Computed values

NaCs2Br3 (space group No. 164); PET-MAD-S 1.6 (machine-learned potential); shear modulus (VRH average): 5.77 GPa; Hill-averaged Young's modulus: 15.31 GPa; elastic stiffness constant C11: 18.64 GPa; elastic stiffness constant C12: 10.36 GPa; elastic stiffness constant C13: 13.17 GPa; elastic stiffness constant C33: 26.43 GPa
InVCSn (space group No. 156); PET-OMat-S (machine-learned potential); shear modulus (VRH average): 14.06 GPa; Hill-averaged Young's modulus: 39.15 GPa; elastic stiffness constant C11: 64.08 GPa; elastic stiffness constant C12: 44.83 GPa; elastic stiffness constant C13: 60.77 GPa; elastic stiffness constant C33: 141.0 GPa
CsLuF4 (space group R-3m), on the lattice of RbLuF4; GGA-PBEsol; shear modulus (VRH average): 27.95 GPa; Hill-averaged Young's modulus: 75.66 GPa; elastic stiffness constant C11: 111.7 GPa; elastic stiffness constant C12: 72.81 GPa; elastic stiffness constant C13: 66.92 GPa; elastic stiffness constant C33: 142.0 GPa
ScGaN2 (space group R-3m); GGA-PBEsol; shear modulus (VRH average): 103.9 GPa; Hill-averaged Young's modulus: 269.2 GPa; elastic stiffness constant C11: 426.8 GPa; elastic stiffness constant C12: 138.2 GPa; elastic stiffness constant C13: 103.7 GPa